DFT results

Task: estimate the optB88-vdW result for BaCu2O2 (I41/amd) (+1.5% shear strain between [100] and [001]).
Answer: calculated lowest direct band-gap energy E_dir 1.494 eV

Task: estimate the HSE03+SOC result for Au2AgGa (I4/mmm, No. 139) (in the Pt2AgGa lattice).
Answer: density of states N(E) averaged over approximately EF ± 0.2 eV 0.249 states/eV per atom

Task: estimate the PET-OMat-S+D3(BJ) (machine-learned potential) result for Sr2SSe (P4/mmm, No. 123) (biaxial ε∥ = -0.75%, (110) plane).
Answer: cell volume per atom 28.1 Å3/atom

Task: estimate the WC result for Ba5AsP7 (Cm, No. 8) (remark: doubtful: it includes the strain energy of another functional's geometry).
Answer: enthalpy of formation -0.84 eV/atom

Task: estimate the optB86b-vdW result for LaLuSeS (Cm, No. 8).
Answer: calculated band gap 0.00 eV

Task: estimate the PET-MAD-S 1.6 (machine-learned potential) result for Sc5Nb2O12 (C2/m, No. 12) (biaxial ε∥ = -1.5%, (100) plane).
Answer: cell volume per atom 11.5 Å3/atom

Q: What does PET-MAD-S 1.6 (machine-learned potential) give for Ta5Cu (Cmmm, No. 65)?
A: The minimum optical phonon frequency ω_min at the Γ point (imaginary modes negative) is 82.63 1/cm.

Task: estimate the RPA@r²SCAN result for RbAgBr2 (R-3m, No. 166).
Answer: enthalpy of formation -1.27 eV/atom

Q: What does Stillinger-Weber (force field) give for Hg2SSe (P3m1)?
A: The bulk modulus is 59 GPa.

Q: What does r2SCAN give for Na2InYI6 (R3, No. 146)?
A: The minimum optical phonon frequency ω_min at the Γ point (imaginary modes negative) is 31.42 1/cm.

Q: What does PBEsol give for Mg4GeS5 (I4)?
A: The enthalpy of formation is -1.24 eV/atom.

Q: What does PBEsol give for ScAgTiS4 (Imma, No. 74)?
A: The bulk modulus is 84 GPa.

Task: estimate the DD-RSH-CAM result for Sb4O2S2TeSe (Cm) (+2% uniaxial strain along [010], other dimensions held).
Answer: calculated lowest direct band-gap energy E_dir 1.458 eV

Q: What does PBEsol give for ZrNi2Si2 (I4/mmm)?
A: The enthalpy of formation is -0.90 eV/atom.

Q: What does r²SCAN+D4 give for Li2CdCl2Br2 (Cmmm)?
A: The cell volume per atom is 22.3 Å3/atom.

Q: What does BEEF-vdW give for YTi5Al4 (P4/mmm) (on the lattice of YSc5Al4)?
A: The density of states N(E) averaged over approximately EF ± 0.2 eV is 1.401 states/eV per atom, the spin polarization around the Fermi energy is 17.24 % and the highest spin magnetic moment among all atomic sites is 0.927 μ_B.